First-principles data

crystal, space group, method, enthalpy of formation [eV per atom]
MnFe2, Cmcm, r²SCAN, 0.2